Simulation summary

r2SCAN meta-GGA gives the (001) surface of NdAu2Al2 (P4/nmm) a surface energy of 1.44 J/m².